compound & space group & case & method & remark & result \\
\hline
cobalt ruthenium chloride CoRuCl6 & C2 & - & r2SCAN+U & - & mean atomic volume 24.7 Å³/atom \\
α-Mn2SiO4 & - & double counting: following, kelvin: 600 & PBEsol+DMFT at 600 K, paramagnetic & - & paramagnetic DFT+DMFT gap 4.3 eV; maximum persistent local magnetic moment along one axis in the paramagnetic state (DMFT) 4.9 Bohr magnetons; largest instantaneous local magnetic moment along one axis from DMFT 4.89 Bohr magnetons \\
Tl2SiBr6 & Fm-3m & - & PBE & - & heat of formation -0.74 eV/atom \\
K2Co4As2Cl & Cmmm & double counting: following, kelvin: 600 & PBEsol+DMFT at 600 K, paramagnetic & - & computed paramagnetic-phase band gap from dynamical mean-field theory 0.0 eV; ratio of the DMFT effective mass to the band mass 2.0; coefficient of the T-linear electronic heat capacity per formula unit in DMFT 78.0 mJ/(mol K²); maximum persistent local magnetic moment along one axis in the paramagnetic state (DMFT) 0.6 Bohr magnetons; largest instantaneous local magnetic moment along one axis from DMFT 1.55 Bohr magnetons \\
CoAu3Cl6 & C2/m & - & r2SCAN+rVV10 & - & net magnetization 0.00 μB per atom \\
hexagonal NiSe & P63/mmc & double counting: fixed, kelvin: 600 & PBEsol+DMFT at 600 K with a fixed double counting, paramagnetic & - & computed paramagnetic-phase band gap from dynamical mean-field theory 0.0 eV; ratio of the DMFT effective mass to the band mass 1.5; coefficient of the T-linear electronic heat capacity per formula unit in DMFT 5.0 mJ/(mol K²); maximum persistent local magnetic moment along one axis in the paramagnetic state (DMFT) 0.2 Bohr magnetons; largest instantaneous local magnetic moment along one axis from DMFT 1.07 Bohr magnetons \\
potassium iron fluoride K2FeF5 & Pnma & - & r2SCAN+U & - & computed bandgap 3.89 eV \\
cerium yttrium scandium oxide CeYSc2O6 & Pmn21 & - & PBEsol & - & Hubbard-I f-to-conduction-band excitation energy 3.6 eV \\
BeMnSiO4 & I-4 & double counting: following, kelvin: 600 & PBEsol+DMFT at 600 K & - & DMFT average long-lived local moment per Mn atom 4.9 Bohr magnetons \\
K2Na2Gd4Nb2O13 & C2/c & - & r²SCAN & - & density 5.64 g/cm3; signed distance to the hull of all other phases (positive above) -7 meV per atom; cohesive energy 6.12 eV/atom \\
Cs2MnBrCl4 & P4/mmm & - & r2SCAN+U & - & net magnetization 0.00 μB per atom \\
potassium lutetium chromium oxide KLuCr2O8 & I-4 & - & r²SCAN & - & computed bandgap 2.16 eV \\
RaBaTh2O6 & Imm2 & - & HSE06 & - & net magnetization 0.00 μB per atom \\
Ca3CrS4 & Cmce & - & r2SCAN+rVV10 & - & max. atomic moment 3.49 Bohr magnetons; J_s 0.27 T; energy advantage of parallel spin alignment over the best alternative arrangement 0.0 meV per magnetic atom \\
TmHCl2 & P63/mmc & permittivity: PBEsol & an optimally tuned hybrid (PBE-based, from PBEsol's permittivity) & 4f levels left out & computed difference between the minimum direct gap and the fundamental gap with the optimally tuned hybrid functional 0.00 eV; tuned short-range Hartree–Fock exchange fraction 38.0 %; second central moment of the Wannier function used in the tuning procedure 1.68 Å² \\
gallium chromium vanadium oxide GaCrV2O6 & R3 & - & r2SCAN+U & - & max. atomic moment 2.42 Bohr magnetons; J_s 0.00 T; energy advantage of parallel spin alignment over the best alternative arrangement -7.1 meV per magnetic atom \\